DFT results

MACE-MPA-0 (machine-learned potential) predicts that BaGa$_4$Pt$_2$Rh in R$\bar{3}$m has a formation enthalpy of -0.66 eV/atom.
BEEF-vdW predicts that nickel substituting for indium (Ni$_{\mathrm{In}}$) (site 2 of 2) in epsilon-indium monoselenide (1 in 16) has a net μ$_{spin}$ per cell of 1.001 Bohr magnetons and a highest spin moment of any atom of 0.726 Bohr magnetons.
r2SCAN+SOC gives the (110) surface of HfIn$_4$Pd$_5$ in P4/mmm (9.4 Å film) a calculated band gap of 0.00 eV.
OFR2 gives a neutral Ti-on-Cu antisite in TiCo4Cu in F-43m (24-atom cell, from the pure elements) (remark: doubtful: it includes the strain energy of another functional's geometry) a defect formation enthalpy ΔH$_f$ of -1.40 eV.
DFT (PBEsol) gives a neutral Te interstitial in Ge4SeTe3 in Cm (24-atom cell, from the pure elements) a defect formation enthalpy ΔH$_f$ of 2.64 eV.
PET-OMat-S (machine-learned potential) gives Co$_5$Ni$_6$Pt$_3$ in P3m1 a c$_{44}$ of 62.72 GPa and a Poisson's ratio ν$_H$ in the Hill approximation of 0.317.
BEEF-vdW gives Au6Cu7 in R-3m (remark: doubtful: it includes the strain energy of another functional's geometry) a formation enthalpy of 0.03 eV/atom.
MACE-MPA-0 (machine-learned potential) gives neutral interstitial oxygen (O$_{\mathrm{i}}$) in hexagonal Ge$_3$Nb$_5$ (32-atom cell, Ge-rich) a defect formation enthalpy ΔH$_f$ of -3.03 eV.
r2SCAN+D3(BJ) predicts that barium substituting for strontium (Ba$_{\mathrm{Sr}}$) in Ca$_2$NSrZn in Pmmm (1 in 6) has a substitution energy E$_{sub}$ of 0.40 eV.
HISS gives an atomically thin sheet of Bi$_2$Sb$_4$SeTe$_8$ a calculated largest energy gap near the Fermi level of 1.300 eV and a calculated highest occupied to lowest unoccupied eigenvalue gap of 1.300 eV.
HSE06 hybrid DFT predicts that scandium substituting for strontium (Sc$_{\mathrm{Sr}}$) (site 2 of 3) in FeMn$_2$O$_9$Sr$_3$ in P3m1 (1 in 9) has an electronic density of states near the Fermi level (within about 0.4 eV) of 0.084 states/eV per atom, a spin polarisation of the electronic states near the Fermi level of 91.21 %, a net μ$_{spin}$ per cell of 13 Bohr magnetons and a highest spin moment of any atom of 3.686 Bohr magnetons.
PET-OMat-S (machine-learned potential) predicts that CuFePd$_2$ in I4/mmm has a shear modulus (VRH average) of 55.81 GPa, a VRH-averaged elastic modulus E of 149.6 GPa, a c$_{11}$ of 208.1 GPa, a c$_{12}$ of 107.4 GPa, a c$_{13}$ of 145.9 GPa and a c$_{33}$ of 190.8 GPa.
r2SCAN meta-GGA predicts that Mn substituting for In (site 2 of 2) in monoclinic InVO4 in C2/m (1 in 4) has a unit cell dimension a of 10.07 angstrom, a length of lattice vector b of 9.311 angstrom, a c of 7.079 angstrom, an average of the 6 shortest interatomic distances from the doping site of 2.055 angstrom and a per-atom volume change ΔV/V$_0$ of -3.372 %.
optB86b-vdW predicts that Mn2ZnC in P63/mmc (remark: doubtful: it includes the strain energy of another functional's geometry) has a formation enthalpy of -0.10 eV/atom.
HSE06 hybrid DFT predicts that CoAl6Si2 in P-62m has a formation enthalpy of -0.11 eV/atom.
RS-DDH predicts that Cd$_3$S$_2$Se in P6$_3$mc has a calculated largest energy gap near the Fermi level of 1.762 eV and a calculated highest occupied to lowest unoccupied eigenvalue gap of 1.762 eV.
r2SCAN+SOC gives the (001) surface of Ti2Pt3 in Cmcm (6.9 Å film) (remark: doubtful: it includes the strain energy of another functional's geometry) a surface energy per unit area of 1.66 J m⁻².
r2SCAN meta-GGA predicts that copper substituting for palladium (Cu$_{\mathrm{Pd}}$) in InPd$_2$SbZr$_2$ in I$\bar{4}$2d (1 in 8) has a calculated largest energy gap near the Fermi level of 0.424 eV and a calculated highest occupied to lowest unoccupied eigenvalue gap of 0.000 eV.
HSE06 hybrid DFT predicts that Hf$_3$N in P6$_3$22 has an electronic density of states near the Fermi level (within about 0.4 eV) of 0.276 states/eV per atom.
MACE-MPA-0 (machine-learned potential) predicts that NbWGe4 in C2/m has a shear modulus (VRH average) of 107.8 GPa, a VRH-averaged elastic modulus E of 263.6 GPa, a Poisson's ratio ν$_H$ in the Hill approximation of 0.223, a longitudinal wave velocity of the polycrystalline aggregate of 5.549 km s⁻¹, a polycrystalline transverse sound velocity of 3.314 km s⁻¹ and a Debye temperature derived from elastic moduli of 433.4 K.
HSE06 hybrid DFT predicts that LaY5As6 in C2/m (remark: doubtful: it includes the strain energy of another functional's geometry) has a formation enthalpy of -1.80 eV/atom.
r2SCAN meta-GGA predicts that platinum substituting for iron (Pt$_{\mathrm{Fe}}$) in Fe$_4$P$_2$Sc in P4$_2$/mnm (1 in 16) has a substitution energy E$_{sub}$ of -0.40 eV.
r2SCAN meta-GGA gives lithium substituting for sodium (Li$_{\mathrm{Na}}$) (site 4 of 4) in Ge$_2$MgNa$_4$Se$_6$ in C2 (1 in 8) a unit cell dimension a of 7.664 angstrom, a length of lattice vector b of 11.89 angstrom, a c of 7.097 angstrom, an average of the 6 shortest interatomic distances from the doping site of 2.929 angstrom and a per-atom volume change ΔV/V$_0$ of -1.484 %.
SCAN gives a neutral silicon antisite on the germanium site (Si$_{\mathrm{Ge}}$) (site 5 of 12) in Ge$_3$Si in Cm (64-atom cell, Si-rich) (remark: doubtful: it includes the strain energy of another functional's geometry) a defect formation enthalpy ΔH$_f$ of 0.08 eV.
r2SCAN+rVV10 predicts that Fe$_8$Hf$_2$TaZr in P3m1 has an electronic density of states near the Fermi level (within about 0.4 eV) of 0.598 states/eV per atom, a spin polarisation of the electronic states near the Fermi level of 8.31 % and a highest spin moment of any atom of 2.571 Bohr magnetons.
DFT (PBEsol) predicts that a neutral Zn-on-Cu antisite in Ca3Cu2Zn2Sb4 in P-3m1 (44-atom cell, from the pure elements) has a defect formation enthalpy ΔH$_f$ of 0.49 eV.
r2SCAN meta-GGA predicts that a neutral gallium interstitial (Ga$_{\mathrm{i}}$) in Al$_3$Ga$_3$InSb$_7$ in Imm2 (28-atom cell, from the pure elements) has a defect formation enthalpy ΔH$_f$ of 1.97 eV.
DFT (PBEsol) predicts that copper substituting for nickel (Cu$_{\mathrm{Ni}}$) in AlLa$_5$Ni$_2$ in Fmmm (1 in 8) has a unit cell dimension a of 11.24 angstrom, a length of lattice vector b of 11.15 angstrom, a c of 13.29 angstrom, an average of the 9 shortest interatomic distances from the doping site of 3.057 angstrom and a per-atom volume change ΔV/V$_0$ of 0.662 %.
HSE06 hybrid DFT gives the (11$\bar{2}$0) surface of PbSSeSn in R3m (4.2 Å film) (remark: doubtful: the cells may differ in a second way, such as a distortion that only some of them made, so their differences needn't come from the stated change) a calculated min. direct gap of 1.929 eV.
r2SCAN meta-GGA predicts that Hf$_2$Ir$_9$Nb in P$\bar{3}$m1 has a mean atomic volume of 15.1 Å³/atom.
r2SCAN meta-GGA predicts that the (010) surface of In$_3$S$_6$Sc in P2$_1$/m (5.7 Å film) has a calculated band gap of 1.46 eV.
PET-OMat-S (machine-learned potential) predicts that CrRh$_3$ in Pm$\bar{3}$m has a mean atomic volume of 13.6 Å³/atom.